Computed values

Within PET-MAD-S 1.6 (machine-learned potential), TiW4 (space group I4/m) is found to have an elastic stiffness coefficient c44 of 106.1 GPa, a polycrystalline Poisson's ratio ν (Hill average) of 0.287, a speed of sound (longitudinal, polycrystalline) of 4.616 km/s, an aggregate shear-wave velocity V_S of 2.523 km/s and an elastic Debye temperature θ_D of 332.6 K. The (010) surface of Hf2TiMoN2 (space group Amm2) (11.2 Å film) was studied in DFT-r2SCAN, where its surface energy σ equals 2.63 J m-2. A substitutional titanium impurity at the lanthanum site (Ti_La) in K3LaF6 (space group C2/m) (1 in 4) was studied in DFT-r2SCAN, where its total spin magnetic moment of the cell equals 1 μB and its largest local spin magnetic moment μ_spin equals 0.767 μB. the (001) RhAu8 surface (space group I4/mmm) (4.1 Å film) was studied in DFT-HSE06, where its theoretical band gap E_g equals 0.00 eV. Within DFT-r2SCAN, Pb6Sn2Se2AsTe5 (space group Cm) (close pair) is found to have a shortest As···As pair distance d_min of 4.429 Å. Within rev-vdW-DF2, a neutral antimony monovacancy (V_Sb) (6-fold site) in BiSbSTe2 (space group P1) (30-atom cell, from the pure elements) is found to have a defect formation enthalpy ΔH_f of 2.00 eV. Within DFT-PBEsol, the (110) thortveitite-type Ca2As2O7 surface (11.1 Å film) (remark: doubtful: the cells may differ in a second way, such as a distortion that only some of them made, so their differences needn't come from the stated change) is found to have a surface energy σ of 0.51 J m-2. A substitutional lithium impurity at the copper site (Li_Cu) (site 1 of 2) in kesterite-type Cu2ZnSnSe4 (1 in 8) was studied in r²SCAN+D3(BJ) (remark: doubtful), where its theoretical widest band gap in the vicinity of the Fermi level equals 0.265 eV. As measured, undoped Cu2ZnSnSe4 (kesterite, I-4) has a band gap of 1.0 eV (approximate value). Within EAM (force field), ZrPd2Au (space group I4/mmm) is found to have an elastic stiffness coefficient c44 of 48.11 GPa, a polycrystalline Poisson's ratio ν (Hill average) of 0.425, a speed of sound (longitudinal, polycrystalline) of 4.010 km/s, an aggregate shear-wave velocity V_S of 1.446 km/s and an elastic Debye temperature θ_D of 187.4 K. A substitutional molybdenum impurity at the aluminum site (Mo_Al) in delafossite AgAlO2 (space group R-3m) (1 in 7) was studied in DFT-PBEsol, where its substitution energy E_sub equals 4.80 eV. A sheet of MnSeTe (space group P3m1) (3 layers) was studied in DFT (LDA), where its electronic density of states near the Fermi level (within about 0.2 eV) equals 0.697 states/eV per atom, its spin polarization near the Fermi level equals -42.32 %, its largest local spin magnetic moment μ_spin equals 2.478 μB, its E_MCA/A of the film (> 0 for easy axis) equals 1.297 mJ/m² and its element-resolved orbital moment for the most magnetic element equals 0.050 μB. Within DFT-HSE06, the (010) SrLaCuTe3 surface (space group P21/m) (4.4 Å film) is found to have a theoretical band gap E_g of 2.79 eV. Within N12, Y2Pd5Si2 (space group P4/mmm) is found to have an electronic density of states near the Fermi level (within about 0.4 eV) of 0.336 states/eV per atom. Within DFT-HSE06, Cd substituting for In in antiperovskite La3InO (space group Pm-3m) (1 in 8) is found to have an electronic density of states near the Fermi level (within about 0.4 eV) of 0.475 states/eV per atom. As substituting for S (site 3 of 3) in SrAg2GeS3Se (space group P1) (1 in 12) was studied in DFT-r2SCAN, where its substitution energy E_sub equals 1.65 eV. the (001) Cs2CaF4 surface (space group I4/mmm) (22.1 Å film) was studied in DFT-HSE06, where its IP equals 7.31 eV.